First-principles data

Mn₂CoSn (#44) by r2SCAN meta-GGA → √⟨u_a²⟩ of Mn at 298 K 0.094 Å, u_rms(Mn) along b at 298 K 0.081 Å, rms vibrational amplitude of manganese in the c direction at 298 K 0.086 Å, √⟨u_a²⟩ of Co at 298 K 0.100 Å, u_rms(Co) along b at 298 K 0.086 Å, rms vibrational amplitude of cobalt in the c direction at 298 K 0.081 Å